[ωB97X-D3(BJ)] gaseous IrF3(NH2)⁻, triplet, anion of: amidotrifluoroiridium: maximum F-Ir-N angle = 180 deg